{"formula": "KAlSiO4", "sg": "I-4", "case": "+1.2% biaxial strain in the (110) plane", "xc": "HSE06", "calculated bandgap energy [eV]": 6.36}